DFT results

Task: estimate the hybrid DFT (HSE06) result for EuCd<sub>2</sub>Sb<sub>2</sub> (0001) (P-3m1, trigonal) (7.4 Å slab).
Answer: magnetization M 1.40 Bohr magnetons per atom

Task: estimate the DFT-PBEsol result for LiEuO<sub>2</sub> (100) (Pnma, orthorhombic) (11.3 Å slab).
Answer: magnetization M 1.50 Bohr magnetons per atom

Task: estimate the N12 result for orthorhombic MnNiGe (010) (Pnma, orthorhombic) (3.6 Å slab).
Answer: magnetization M 1.31 Bohr magnetons per atom

Q: What does DFT-PBEsol give for RuNiCu (010) (Imm2, orthorhombic) (3.6 Å slab)?
A: The magnetization M is 0.49 Bohr magnetons per atom.